Within r2SCAN, gallium replacing copper in delafossite CuAlO$_{2}$ in R$\bar{3}$m (site fraction 1/7) is found to have a theoretical largest spacing between adjacent energy levels near the Fermi level of 1.086 eV and a theoretical E$_{LUMO}$ − E$_{HOMO}$ of 1.086 eV. Within HSE06, the (11$\bar{2}$0) surface plane of AgGaTe$_{2}$ in R3m (d$_{slab}$ = 8.9 Å) is found to have an ionization potential (IP) of 5.5 eV. The neutral barium self-interstitial in Ba$_{4}$PtO$_{6}$ in R$\bar{3}$c (cell size N$_{atoms}$ = 44) was studied in GW (G0W0 from r2SCAN), where its theoretical largest spacing between adjacent energy levels near the Fermi level equals 2.371 eV and its theoretical E$_{LUMO}$ − E$_{HOMO}$ equals 2.371 eV. CrCo3Te4Br4 in P1 was studied in rVV10, where its max. atomic spin moment m$_{s}$ equals 2.938 μB and its energy of mixing ΔE$_{mix}$ (reference states: CoTeBr and CrTeBr, both in space group C2/m) equals 17.39 meV/atom. The (100) surface plane of AgMnO$_{2}$ in C2/m (d$_{slab}$ = 10.7 Å) was studied in PET-OMat-S (machine-learned potential) (remark: not the ground state), where its surface energy γ equals 0.3 J/m^2. A neutral missing selenium atom (site 4 of 7) in Hf$_{2}$Ta$_{2}$SSe$_{7}$ in P3m1 (cell size N$_{atoms}$ = 36) was studied in HISS (remark: doubtful: the cell's symmetry or starting geometry may have kept it from a lower structure), where its density of states within about 0.4 eV of the Fermi energy equals 0.413 states/eV per atom. Within PBEsol, a slab model of the (001) surface of Au$_{4}$Ag$_{3}$In$_{2}$ (slab thickness of about 8 Å, indexed in the ordered cell, Ag atoms nearest the surface replaced with Ni) is found to have a ⟨d$_{NN}$⟩ of 2.553 angstrom, a thickness d from the bottommost to the topmost atom of 6.136 angstrom and a distance from a substituted site to the nearest host atom in the film of 2.504 angstrom. Within r2SCAN+rVV10, neutral iridium on the manganese site in Nb$_{2}$Mn$_{3}$Ir in P6$_{3}$/mmc (relative to the pure elements, supercell of 36 atoms) (remark: doubtful: it includes the strain energy of another functional's geometry) is found to have a formation energy of -0.7 eV.